First-principles data

Compound; Space group; Case; Method; Remark; Result
MnGaSe2Br; P2/m; -; MACE-MPA-0 (machine-learned potential); not the ground state; ΔHf -0.41 eV/atom
Hf₃ZrN₄; Imm2, orthorhombic; +2% axial strain in the [010] direction; r2SCAN; -; "electronic DOS in a window of about ±0.2 eV centered on the Fermi energy 0.256 states/eV per atom; E_strained − E_unstrained 7.399 meV atom⁻¹; uniaxial stress (+ tensile, − compressive) 10.21 GPa"